Calculated properties

At the B2GP-PLYP-D3(BJ)//ωB97X-D3(BJ) level, gaseous Re(OH)3⁻ (quartet, anion of: trihydroxorhenium) shows a ΔE_elec (doublet − quartet) of 0.07 eV.
According to B2GP-PLYP-D3(BJ)//ωB97X-D3(BJ), gaseous Zr(MeCp)Me⁻ (quartet, anion of: methyl(methylcyclopentadienyl)zirconium) (remark: a ground state's spin is unsure) has a ΔE_elec (doublet − quartet) of 0.05 eV.
According to PBE0-D3(BJ)//ωB97X-D3(BJ), gaseous CoI(CO)2⁺ (quartet, cation of: dicarbonyliodocobalt) (remark: the doublet is spin-contaminated, so the true gap may differ much; a ground state's spin is unsure) has a ΔE_elec (doublet − quartet) of 0.19 eV.
At the ωB97M-V//ωB97X-D3(BJ) level, gaseous TaCl2I⁻ (quartet, anion of: dichloroiodotantalum) shows a ΔE_elec (doublet − quartet) of 0.22 eV.